r2SCAN meta-GGA run on TiVAl₂ [P4/mmm], (2 0 3) surface finished: surface energy = 1.9 J/m2
r2SCAN meta-GGA run on HgCd₄S₅ [R3m] finished: volume = 26 Å³/atom
HSE06 hybrid DFT run on YInSe₃ [Pnma] finished: calculated least direct gap = 1.36 eV, calculated band gap with spin-orbit coupling = 1.21 eV, density = 6.09 g/cm³, energy above competing phases = 121 meV/atom
r²SCAN+rVV10 run on RhI3 [C2/m] finished: density = 6.14 g/cm³, energy above competing phases = -236 meV/atom, cohesive energy = 2.87 eV/atom; vs experimental value: density = 6.4 g/cm³ (monoclinic, 298 K)
HSE06 hybrid DFT run on K2MnF8 [Pnma] finished: calculated least direct gap = 2.05 eV
HSE06 hybrid DFT run on CdAlSbS [Pca2₁] finished: calculated least direct gap = 1.93 eV, calculated band gap with spin-orbit coupling = 1.81 eV
r2SCAN meta-GGA run on PrNiGe₃ [Cmmm] finished: formation energy = -0.6 eV/atom
r²SCAN+rVV10 run on Sc₃AlO [Pm3̄m] finished: bulk modulus = 111 GPa
HSE06 hybrid DFT run on Ba₅Si₈O₂₁ [C2/c] finished: calculated least direct gap = 6.36 eV
r²SCAN+rVV10 run on Rb₃TlAu₆Se₅ [P31m] finished: volume = 30 Å³/atom
r²SCAN+rVV10 run on BaLaAgTe₃ [Pnma] finished: shear modulus = 14 GPa, Young's modulus = 38 GPa
r2SCAN meta-GGA run on Ca₂Au₆Sb [P3̄], (0001) surface finished: surface energy = 0.6 J/m2